First-principles data

Formula; Symmetry; Method; Calculated band gap [eV]
Na2ZnSiSe4; I-42m, no. 121; r2SCAN+rVV10; 2.46